DFT results

amorphous SiO2 with 4.1 OH per 100 Å² of surface, reaction Ru(dmbd)(CO)3 → Ru(dmbd)(CO)2* + CO (Ru(dmbd)(CO)3 = tricarbonyl(2,3-dimethylbutadiene)ruthenium) at a full inhibitor layer of trimethoxy(propyl)silane (bound by Si(nPr)(OMe)3 + H* → SiC5H13O2* + CH4O; 2.8 per nm²), 1.45 nm² cell
functional: optB88-vdW//r²SCAN+rVV10
remark: not checked against measurements; from a constrained structure, not a true saddle; one patch of a glass that a learned potential made; the slab has a lower form
transition-state energy (relative to the separated reactants): 4.12 eV
activation barrier (from the adsorbed state): 4.90 eV